DFT results

HSE06 hybrid DFT run on monoclinic MgZnCdSeTe₂ in C2, monoclinic (remark: doubtful: it includes the strain energy of another functional's geometry) finished: energy relative to the composition-weighted average of MgZn₂SeTe₂ and MgCd₂SeTe₂ in their Imm2 forms = 0.840 meV per atom